Simulation summary

La2NiGa3 intermetallic [Fmmm]
functional: r2SCAN meta-GGA
mean Bader atomic volume of lanthanum: 23.7 Å³
mean Bader atomic volume of nickel: 20.1 Å³
mean Bader atomic volume of gallium: 23.3 Å³

Al4(P2S6)3 [C2]
functional: r2SCAN+rVV10
mean Bader atomic volume of aluminum: 5.0 Å³
mean Bader atomic volume of phosphorus: 10.7 Å³
mean Bader atomic volume of sulfur: 27.2 Å³

CsSb [P212121]
functional: r2SCAN+rVV10
mean Bader atomic volume of cesium: 42.3 Å³
mean Bader atomic volume of antimony: 49.5 Å³

BaCrF6 (barium chromium fluoride) [C2/m]
functional: r2SCAN+U
mean Bader atomic volume of barium: 22.8 Å³
mean Bader atomic volume of chromium: 6.3 Å³
mean Bader atomic volume of fluorine: 13.7 Å³

K2BeS2 (potassium beryllium sulfide) [Ibam]
functional: r2SCAN meta-GGA
mean Bader atomic volume of potassium: 21.5 Å³
mean Bader atomic volume of beryllium: 2.1 Å³
mean Bader atomic volume of sulfur: 36.2 Å³

SrGaF6 (strontium gallium fluoride) [Fm-3m]
functional: r2SCAN meta-GGA
mean Bader atomic volume of strontium: 17.9 Å³
mean Bader atomic volume of gallium: 6.3 Å³
mean Bader atomic volume of fluorine: 17.3 Å³

SrAuZn2Ga [Imm2]
functional: r2SCAN meta-GGA
mean Bader atomic volume of strontium: 19.1 Å³
mean Bader atomic volume of gold: 26.8 Å³
mean Bader atomic volume of zinc: 18.8 Å³
mean Bader atomic volume of gallium: 20.5 Å³

La3Mg2Pt2AuIn [Amm2]
functional: r2SCAN meta-GGA
mean Bader atomic volume of lanthanum: 23.0 Å³
mean Bader atomic volume of magnesium: 8.1 Å³
mean Bader atomic volume of platinum: 34.6 Å³
mean Bader atomic volume of gold: 37.8 Å³
mean Bader atomic volume of indium: 25.3 Å³

Ti2Mn5AlB2 (titanium manganese aluminum boride) [P4/mbm]
functional: r2SCAN meta-GGA
mean Bader atomic volume of titanium: 10.0 Å³
mean Bader atomic volume of manganese: 13.2 Å³
mean Bader atomic volume of aluminum: 10.4 Å³
mean Bader atomic volume of boron: 10.0 Å³

Ca4ZnGa intermetallic [P4/mmm]
functional: r2SCAN meta-GGA
mean Bader atomic volume of calcium: 19.8 Å³
mean Bader atomic volume of zinc: 54.2 Å³
mean Bader atomic volume of gallium: 48.0 Å³

ordered MgGa4.5Al0.5 [P4/mmm]
functional: r2SCAN meta-GGA
mean Bader atomic volume of magnesium: 6.3 Å³
mean Bader atomic volume of gallium: 20.5 Å³
mean Bader atomic volume of aluminum: 14.1 Å³

Sr3InAs3 (strontium indium arsenide) [Pnma]
functional: r2SCAN+rVV10
mean Bader atomic volume of strontium: 20.5 Å³
mean Bader atomic volume of indium: 22.8 Å³
mean Bader atomic volume of arsenic: 40.1 Å³

Cr5NiIr6 intermetallic [Immm]
functional: r2SCAN meta-GGA
mean Bader atomic volume of chromium: 9.4 Å³
mean Bader atomic volume of nickel: 10.2 Å³
mean Bader atomic volume of iridium: 17.2 Å³

Nb2Co3Ir3 [Pmmm]
functional: r2SCAN meta-GGA
mean Bader atomic volume of niobium: 11.6 Å³
mean Bader atomic volume of cobalt: 11.1 Å³
mean Bader atomic volume of iridium: 17.4 Å³

Ba3Ag2Ge4 (barium silver germanide) [C2/m]
functional: r2SCAN meta-GGA
mean Bader atomic volume of barium: 28.7 Å³
mean Bader atomic volume of silver: 27.0 Å³
mean Bader atomic volume of germanium: 29.3 Å³

Ca3Cu2Zn7 intermetallic [R-3m]
functional: r2SCAN meta-GGA
mean Bader atomic volume of calcium: 14.2 Å³
mean Bader atomic volume of copper: 16.5 Å³
mean Bader atomic volume of zinc: 19.7 Å³

SrIrGa4 intermetallic [Cmcm]
functional: r2SCAN meta-GGA
mean Bader atomic volume of strontium: 17.7 Å³
mean Bader atomic volume of iridium: 23.7 Å³
mean Bader atomic volume of gallium: 18.9 Å³

Rb4Ag2BiAs (rubidium silver bismuth arsenide) [Amm2]
functional: r2SCAN+rVV10
mean Bader atomic volume of rubidium: 30.8 Å³
mean Bader atomic volume of silver: 33.0 Å³
mean Bader atomic volume of bismuth: 51.8 Å³
mean Bader atomic volume of arsenic: 41.5 Å³

FrAlS2 [C2/c]
functional: r2SCAN+rVV10
mean Bader atomic volume of francium: 43.2 Å³
mean Bader atomic volume of aluminum: 5.0 Å³
mean Bader atomic volume of sulfur: 38.1 Å³

potassium hexafluoroiodate [R-3]
functional: r2SCAN meta-GGA
mean Bader atomic volume of potassium: 19.8 Å³
mean Bader atomic volume of iodine: 11.8 Å³
mean Bader atomic volume of fluorine: 15.5 Å³

Rb2SbBr5 [I4mm]
functional: r2SCAN+rVV10
mean Bader atomic volume of rubidium: 29.6 Å³
mean Bader atomic volume of antimony: 25.0 Å³
mean Bader atomic volume of bromine: 39.3 Å³

RhPt6Ge (rhodium platinum germanide) [Fmmm]
functional: r2SCAN meta-GGA
mean Bader atomic volume of rhodium: 13.6 Å³
mean Bader atomic volume of platinum: 15.9 Å³
mean Bader atomic volume of germanium: 11.9 Å³

Y2TiAl3 [R-3m]
functional: r2SCAN meta-GGA
mean Bader atomic volume of yttrium: 17.6 Å³
mean Bader atomic volume of titanium: 16.1 Å³
mean Bader atomic volume of aluminum: 24.8 Å³

Ba3Ge2Si2 [C2/m]
functional: r2SCAN meta-GGA
mean Bader atomic volume of barium: 29.7 Å³
mean Bader atomic volume of germanium: 37.3 Å³
mean Bader atomic volume of silicon: 25.6 Å³

Cu2HfGa intermetallic [Fm-3m]
functional: r2SCAN meta-GGA
mean Bader atomic volume of copper: 14.6 Å³
mean Bader atomic volume of hafnium: 13.5 Å³
mean Bader atomic volume of gallium: 15.3 Å³

TlTi2Br6 (thallium titanium bromide) [C2/m]
functional: r2SCAN+U+rVV10
mean Bader atomic volume of thallium: 33.3 Å³
mean Bader atomic volume of titanium: 11.3 Å³
mean Bader atomic volume of bromine: 36.9 Å³

TiNbMnRu intermetallic [P4mm]
functional: r2SCAN meta-GGA
mean Bader atomic volume of titanium: 9.6 Å³
mean Bader atomic volume of niobium: 13.6 Å³
mean Bader atomic volume of manganese: 15.1 Å³
mean Bader atomic volume of ruthenium: 19.1 Å³

Li6AuSn [R-3m]
functional: r2SCAN meta-GGA
mean Bader atomic volume of lithium: 3.9 Å³
mean Bader atomic volume of gold: 51.6 Å³
mean Bader atomic volume of tin: 58.2 Å³

TaMo2Se6 (tantalum molybdenum selenide) [C2/m]
functional: r2SCAN+rVV10
mean Bader atomic volume of tantalum: 13.0 Å³
mean Bader atomic volume of molybdenum: 13.7 Å³
mean Bader atomic volume of selenium: 26.2 Å³

C16H12O4Sn [P-42_1c]
functional: r2SCAN+rVV10
mean Bader atomic volume of tin: 18.9 Å³
mean Bader atomic volume of hydrogen: 6.2 Å³
mean Bader atomic volume of carbon: 12.3 Å³
mean Bader atomic volume of oxygen: 15.2 Å³

KMgAsI6 [P312]
functional: r2SCAN+rVV10
mean Bader atomic volume of potassium: 22.5 Å³
mean Bader atomic volume of magnesium: 6.5 Å³
mean Bader atomic volume of arsenic: 18.5 Å³
mean Bader atomic volume of iodine: 50.9 Å³

K2NaIrO4 [I-4]
functional: r2SCAN meta-GGA
mean Bader atomic volume of potassium: 18.7 Å³
mean Bader atomic volume of sodium: 9.6 Å³
mean Bader atomic volume of iridium: 19.3 Å³
mean Bader atomic volume of oxygen: 16.8 Å³